Computed values

- trigonal CdN2Si (#156), at 3 GPa: PBE+D3(BJ) mean atomic volume 11.9 Å3/atom
- trigonal S7SeSn4 (#156), +4.5% uniaxial strain along [0001]: PET-OMat-S+D3(BJ) (machine-learned potential) mean atomic volume 23.9 Å3/atom
- orthorhombic CN2Ta3 (#25), -2.4% uniaxial strain along [100]: SCAN mean atomic volume 11.3 Å3/atom
- YNbN2S (P-6m2): MACE-MPA-0 (machine-learned potential) mean atomic volume 15.2 Å3/atom
- monoclinic FeNiO2 (#12), -0.5% uniaxial strain along [010]: DFT (PBEsol) mean atomic volume 9.1 Å3/atom
- Nb4VN5 (I4/mmm): DFT (PBE) mean atomic volume 10.5 Å3/atom
- rhombohedral GaInN4Sc2 (#160), +3% biaxial strain in the (0001) plane: DFT (PBE) mean atomic volume 14.9 Å3/atom
- monoclinic Ga2N3Y (#8), at 7.5 GPa: DFT (PBEsol) mean atomic volume 12.7 Å3/atom